First-principles data

Calculations on CaLa2ZrO6 in R3 with GGA-PBEsol yield a bulk modulus of 112 GPa.
Calculations on KBiTe2 in R-3m with r²SCAN yield a volume of 37 Å³ per atom.
Calculations on In4AlP2Sb3 in R3m with PET-OMAD-S (machine-learned potential) yield a bulk modulus of 50 GPa.
Calculations on RuCoAl2 in Cmmm with PBEsol+DMFT yield a largest lasting moment of a d shell in the paramagnet of 0.132 μB, a largest instantaneous moment of a d shell of 1.352 μB and a mass enhancement of the quasiparticles of 1.290.